First-principles data

When an O atom (bonded to 1 In and 2 Ga; 3.61 Å from the defect) at interstitial H (charge -1; as a hydroxyl; nearest metals Ga at 2.3 Å, Ga at 2.5 Å, In at 2.5 Å, In at 3.2 Å and In at 3.2 Å) in amorphous In-Ga mixed oxide with a molar In-to-Ga ratio of 1:1 is calculated with LAK on r²SCAN geometries (remark: such values missed their lab check; a learned potential made the glass; metals trap two of the electrons, and in HSE06 such forms are almost never as stable as charge +1; includes a lasting rearrangement of the glass), the oxygen-17 quadrupolar coupling C_Q is 5.09 MHz.
We ran RPBE//rev-vdW-DF2 on the dissociation CH<sub>3</sub>CH(CH<sub>3</sub>)OH* → CH<sub>3</sub>CH(CH<sub>3</sub>)O* + H* on the Mo(110) surface precovered with 1.1 toluene molecules per nm² (supercell area of 1.75 nm²) (remark: the clean surface's cell may differ in width) and found that its change in transition-state energy from the clean surface, with both energies relative to the gas is 0.12 eV.
When gaseous Rh(PMe3) (name: (trimethylphosphine)rhodium) is calculated with binary-encounter-Bethe (BEB) theory on G0W0 levels//ωB97X-D3(BJ) (remark: not checked against measurements), the peak value of the total electron ionisation cross-section Q<sub>ion</sub> is 23.5 Å² and the electron energy at the ionization cross section maximum is 66 eV.
We ran HSE06 on r²SCAN geometries on a Zn atom (bonded to 4 O at 1.95 to 2.05 Å) in amorphous Ga-Zn mixed oxide with a molar Ga-to-Zn ratio of 1:5 (undefected host, quenched structure no. 4) (remark: such values missed their lab check; a learned potential made the glass) and found that its ⁶⁷Zn quadrupole coupling constant (C_Q) is -16.1 MHz.
We ran rev-vdW-DF2 on the band of the W-F stretch of F bonded to Ru and W (the higher in wavenumber of 2 such; one mode per cell) at the reacting site after the step WF6 → WF5* + F* on clean Ru(0001) (1.0 nm² surface cell) (remark: such values missed their lab check in r2SCAN+rVV10; the product may have lower forms) and found that its harmonic wavenumber is 419 1/cm.
We ran TASK on an interfacial N dangling bond backed by three Ga, with F added, in SiO<sub>2</sub> on the polar faces of Al<sub>0.25</sub>Ga<sub>0.75</sub>N (1.1 Å from the SiO<sub>2</sub>/N-face Al<sub>0.25</sub>Ga<sub>0.75</sub>N(000-1) interface (interface 2), on the Al<sub>0.25</sub>Ga<sub>0.75</sub>N side) (remark: one site in one model; one charge is only metastable; a lower structure may be missing; the passivant also bonds to other atoms; a nearby site is lower; a lower state of another sort isn't counted; the same calculation in HSE06 missed its lab check) and found that its thermodynamic charge-state transition energy (+1/0) from the valence band top of Al<sub>0.25</sub>Ga<sub>0.75</sub>N is -0.88 eV.
We ran DD-PBE0 on HSE06 geometries on the Mg–Mg complex (Mg<sub>Al</sub>–Mg<sub>Al</sub>) in wurtzite aluminium nitride (0 charge state, spin-1, near-Cs symmetry) and found that its spin population summed over all Al atoms is -0.01 electrons, its spin population summed over all Mg atoms is 0.05 electrons and its spin population summed over all N atoms is 1.96 electrons.
When an In atom (with a share of the trapped electrons; neighbours O at 2.05, 2.06, 2.18 and 2.39 Å; nearest metal Ga at 2.66 Å; 1.82 Å from the defect) at an O vacancy holding one H (charge -1; as H on metal; the missing O was bonded to 3 In and 1 Ga; nearest metals Ga at 1.6 Å, In at 1.8 Å, In at 2.3 Å, In at 2.7 Å and In at 3.4 Å) in amorphous In-Ga-Zn-O (In:Ga:Zn = 3:1:1) is calculated with LAK ΔSCF on r²SCAN geometries (remark: not checked against measurements; a learned potential made the glass; metals trap two of the electrons, and in HSE06 such forms are almost never as stable as charge +1; without the cell's charged background, about 0.2 eV higher per unit of positive charge), the E<sub>B</sub>(In 3d) − ⟨E<sub>B</sub>(In 3d, defect-free film)⟩ is -0.21 eV.